Calculated properties

r²SCAN run on orthorhombic RhTi6C4 [#63] finished: mean interband ε2 from 800 to 2500 nm = 44
r²SCAN run on MoNiPt [Imm2] finished: mean interband ε2 from 800 to 2500 nm = 47
r²SCAN run on ZrTaCu [P4/nmm] finished: mean interband ε2 from 800 to 2500 nm = 29
r²SCAN run on orthorhombic CoNi2S4 [#74] finished: mean interband ε2 from 800 to 2500 nm = 27
r²SCAN run on orthorhombic Sn3Pd2RhSc2Y [#38] finished: mean interband ε2 from 800 to 2500 nm = 14
r²SCAN run on tetragonal Al4Co5Fe [#123] finished: mean interband ε2 from 800 to 2500 nm = 30
r²SCAN run on monoclinic PtIr3Zr4 [#6] finished: mean interband ε2 from 800 to 2500 nm = 35
r²SCAN run on orthorhombic Ga2PtY [#63] finished: mean interband ε2 from 800 to 2500 nm = 22
r²SCAN run on orthorhombic NiFe2 [#63] finished: mean interband ε2 from 800 to 2500 nm = 27
r²SCAN run on Sc2CuAl [P4/mmm] finished: mean interband ε2 from 800 to 2500 nm = 22
r2SCAN+rVV10 run on La2GaBi4 [P-4m2] finished: mean interband ε2 from 800 to 2500 nm = 20
r²SCAN run on tetragonal ThGeSe [#139] finished: mean interband ε2 from 800 to 2500 nm = 5.0
r²SCAN run on α-Bi2Rh finished: mean interband ε2 from 800 to 2500 nm = 36
r²SCAN run on orthorhombic Ru3Mn5 [#65] finished: mean interband ε2 from 800 to 2500 nm = 50
r²SCAN run on tetragonal Sn3AlIr4Y2 [#115] finished: mean interband ε2 from 800 to 2500 nm = 31
r2SCAN+rVV10 run on Y6BiTe5 [C2/m] finished: mean interband ε2 from 800 to 2500 nm = 3.0
r²SCAN run on orthorhombic W3VB4 [#25] finished: mean interband ε2 from 800 to 2500 nm = 37
r²SCAN run on orthorhombic AlGaZn2Ca [#44] finished: mean interband ε2 from 800 to 2500 nm = 16
r²SCAN run on hexagonal Al3AgSc3Si2 [#189] finished: mean interband ε2 from 800 to 2500 nm = 30
r²SCAN run on tetragonal Ru5MnV4 [#123] finished: mean interband ε2 from 800 to 2500 nm = 45
r²SCAN run on monoclinic BiMoTi4 [#12] finished: mean interband ε2 from 800 to 2500 nm = 43
r²SCAN run on tetragonal Mn2Ge [#139] finished: mean interband ε2 from 800 to 2500 nm = 38
r²SCAN run on orthorhombic CuZrGe [#62] finished: mean interband ε2 from 800 to 2500 nm = 26
r²SCAN run on tetragonal In4ZnAu [#123] finished: mean interband ε2 from 800 to 2500 nm = 46
r²SCAN run on tetragonal Sc4Ge2O [#139] finished: mean interband ε2 from 800 to 2500 nm = 18
r²SCAN run on tetragonal ZnIrMo [#99] finished: mean interband ε2 from 800 to 2500 nm = 35
r²SCAN run on rhombohedral Ga6IrNiBa2 [#166] finished: mean interband ε2 from 800 to 2500 nm = 36
r²SCAN run on orthorhombic Zn2Ni2La3Si4 [#71] finished: mean interband ε2 from 800 to 2500 nm = 25
r²SCAN run on tetragonal Au5AgMg4 [#123] finished: mean interband ε2 from 800 to 2500 nm = 33
r²SCAN run on orthorhombic Sn4IrRhCa2 [#38] finished: mean interband ε2 from 800 to 2500 nm = 25
r2SCAN+rVV10 run on Sn2SbSe3 [Immm] finished: mean interband ε2 from 800 to 2500 nm = 36
r²SCAN run on V3Ga [P4/mmm] finished: mean interband ε2 from 800 to 2500 nm = 38